First-principles data

orthorhombic Ti$_{5}$WGe$_{2}$Si$_{2}$ in Cmmm, orthorhombic, (100) slab, 3.5 Å thick layer by rev-vdW-DF2 (remark: doubtful: it includes the strain energy of another functional's geometry) => surface energy 1.94 J m⁻²
cubic AgInSn in F$\bar{4}$3m, cubic, (110) slab, 7.0 Å thick layer by hybrid DFT (HSE06) (remark: doubtful: it includes the strain energy of another functional's geometry) => surface energy 0.57 J m⁻²
tetragonal Ta$_{2}$Ni$_{3}$ in P4/nmm, tetragonal, (110) slab, 6.6 Å thick layer by EAM (force field) => surface energy 1.94 J m⁻²
monoclinic ZrTiN in C2/m, monoclinic, (001) slab, 14.8 Å thick layer by hybrid DFT (HSE06) (remark: doubtful: it includes the strain energy of another functional's geometry) => surface energy 1.86 J m⁻²
monoclinic ordered Zr$_{0.5}$Ti$_{0.5}$MoC$_{2}$ in C2/m, monoclinic, (010) slab, 7.7 Å thick layer by DFT (r2SCAN) => surface energy 3.05 J m⁻²
tetragonal YFeIrSi$_{2}$ in I$\bar{4}$m2, tetragonal, (100) slab, 8.0 Å thick layer by DFT (PBEsol) => surface energy 2.43 J m⁻²
tetragonal Cs$_{2}$VOF$_{5}$ in I4mm, tetragonal, (100) slab, 9.3 Å thick layer by DFT (PBEsol) => surface energy 0.13 J m⁻²
YNiSn in P-62m, (10-10) surface, 18.7 Å film by DFT (r2SCAN) => surface energy 1.48 J m⁻²
orthorhombic La$_{2}$NiGaSi$_{2}$ in Imm2, orthorhombic, (100) slab, 4.1 Å thick layer by DFT (r2SCAN) => surface energy 1.25 J m⁻²
rhombohedral ordered Mg$_{0.5}$Cd$_{0.25}$Zn$_{0.25}$Te in R3m, rhombohedral, (11$\bar{2}$0) slab, 9.0 Å thick layer by DFT (PBEsol) => surface energy 0.30 J m⁻²
LaPd5Ag2 in I4/mmm, (100) surface, 8.3 Å film by MACE-MPA-0 (machine-learned potential) => surface energy 1.10 J m⁻²
BaWN3 in C2/m, (010) surface, 7.7 Å film by MACE-MPA-0+D3(BJ) (machine-learned potential) => surface energy 0.91 J m⁻²